A neutral Ir-site vacancy (V_Ir) (next to 5 Ir, 2 Nb and 6 Ti) in orthorhombic Ti₅NbIr₆ [Immm] (24-atom supercell) was studied in r2SCAN, where its density of states within about 0.4 eV of the Fermi level equals 0.659 states/eV per atom. Within r2SCAN, Rh on the Co site (Rh_Co) in B2 cobalt aluminide [Pm-3m] (1 in every 16 substituted) is found to have a substitution energy of -1.00 eV.